Calculated properties

BaMg2As2 (I4/mmm), (100) surface, 12.9 Å film by TASK -> conduction band minimum below the vacuum level 2.17 eV
LaRhSi2 (Cmcm), (001) surface, 6.3 Å film by rev-vdW-DF2 -> D(E) averaged from about 0.2 eV below to about 0.2 eV above EF 0.553 states/eV per atom
Y₃ScO₆ (R3̄, #148), La_Sc defect (site 2 of 2), 1 out of 4 by r2SCAN -> unit-cell parameter a 9.605 Å, c-axis lattice parameter 10.90 Å, average of the 6 shortest interatomic distances from the doping site 2.379 Å, relative change in volume per atom 2.660 %
Mg2Rh (I4/mcm), Li substituting for Mg, 1 in 16 by PBEsol -> D(E) averaged from about 0.4 eV below to about 0.4 eV above EF 0.491 states/eV per atom
tetragonal tungsten trioxide (P4/ncc, #130) by HSE03 (remark: doubtful: the cell's symmetry or starting geometry may have kept it from a lower structure) -> theoretical smallest direct gap 1.455 eV [experiment: WO3 (P21/c): smallest direct gap = 3.5 eV (direct optical gap, photoelectrochemical)]
antimony telluroiodide (SbTeI) (C2/m, #12), neutral Te_Sb defect, 36-atom supercell by rVV10 -> theoretical highest occupied to lowest unoccupied eigenvalue gap 0.000 eV
SrMg5P4 (P-3m1) by PBEsol -> B0 60 GPa
PtTe (R3̄m, #166), Ta_Pt defect, 1 out of 14 by rVV10 -> D(E) averaged from about 0.4 eV below to about 0.4 eV above EF 0.509 states/eV per atom
RuIrCo₄(010) (Amm2, #38), thickness t = 5.2 Å by PBEsol -> electron work function 4.69 eV
Sr2GeNAs (P21/m), (010) surface, 7.9 Å film by HSE06 -> specific surface energy 0.48 J/m²
Y2ScInN4 (Pmm2) by PBEsol (remark: without LO-TO splitting) -> maximum zone-center phonon frequency (no LO-TO splitting) 591 cm⁻¹
SrPd₂Al(010) (Pmmn, #59), thickness t = 13.7 Å by v2-sregTM (remark: doubtful) -> D(E) averaged from about 0.2 eV below to about 0.2 eV above EF 0.384 states/eV per atom
Pt5NiGeSi2 (Amm2), (010) surface, 11.5 Å film by r2SCAN+rVV10 -> electron work function 5.23 eV
Pd₂P(311) (Fm3̄m, #225), thickness t = 8.5 Å by PBEsol -> D(E) averaged from about 0.2 eV below to about 0.2 eV above EF 0.667 states/eV per atom
LiCd2GaSe2S2 (Fmm2) by PBEsol -> average nearest-neighbor distance around Se (CN = 4) 2.546 Å
Zr₆BI₁₂ (R3̄, #148), Pb_Zr defect, 1 out of 12 by r2SCAN+SOC (remark: doubtful: the average over energy may be far from the value at the Fermi level itself, and can even change the other way) -> D(E) averaged from about 0.4 eV below to about 0.4 eV above EF 0.101 states/eV per atom